## the reaction WCp2* → W(Cp)* + (Cp)* on W(110)
RPBE//rev-vdW-DF2 results
forward barrier Ea,fwd, referenced to the adsorbed reactant: 0.68 eV